Computed values

compound, case, functional, remark, "O 1s binding energy shift in the initial-state approximation, relative to the O mean in the pristine film [eV]", initial-state O 1s core-level binding energy shift relative to the same atom in the defect-free structure [eV]
amorphous InGaZnO4 generated with a cooling rate of 270 K/ps, "O atom (bonded to 2 In and 1 Ga; 3.46 Å from the defect) at interstitial H (charge +1; as a hydroxyl; nearest metals Zn at 2.5 Å, Zn at 2.5 Å, In at 2.7 Å, Ga at 3.0 Å and Ga at 3.0 Å)", DFT-r2SCAN, "not checked against measurements; a learned potential made the glass; without the cell's charged background, about 0.2 eV higher per unit of positive charge; with the core hole its sign may differ", 0.17, 0.22